Calculated properties

Compound & experimental value & Functional & Mean electron effective mass [electron masses] \\
\hline
alpha-PbO2-type SnO$_2$ & SnO2 (P42/mnm): electron mass = 0.3 m_e (density-of-states) & PBE+D3 & 0.14 \\